PET-OMat-S (machine-learned potential) run on monoclinic Hf4S5TeSe2 (Cm) finished: ΔH_f = -1.41 eV/atom
DFT-PBE run on AgAlSSe (Cc) (remark: doubtful: it includes the strain energy of another functional's geometry) finished: ΔH_f = -0.68 eV/atom
DFT-PBE run on rhombohedral Zn3Cd4SeTe6 (R3m) finished: ΔH_f = -0.46 eV/atom
PET-OMat-S (machine-learned potential) run on tetragonal Ga4NPAs2 (P-42m), ordering with Imm2 symmetry, 100% of pairs unlike finished: ΔH_f = -0.23 eV/atom
DFT-PBE run on tetragonal BiTaO4 (bismuth orthotantalate) (I41/amd) finished: ΔH_f = -2.10 eV/atom
DFT-PBEsol run on rhombohedral AgOs2LiO6 (R32) finished: ΔH_f = -0.99 eV/atom
PET-OMat-S (machine-learned potential) run on ScBN2 (Pmmn) (remark: doubtful: it includes the strain energy of another functional's geometry) finished: ΔH_f = -0.87 eV/atom
MACE-MPA-0+D3(BJ) (machine-learned potential) run on Ga2AlP2As (P3m1) finished: ΔH_f = -0.43 eV/atom